DFT results

crystal	system	method	iodine Bader net charge at a total defect charge of +3 [e]	iodine Bader net charge at a total defect charge of +2 [e]	iodine Bader net charge at a total defect charge of +1 [e]
β-silicon carbide	I at the C position (IC)	DFT (r2SCAN)	-0.82	-0.81	-0.77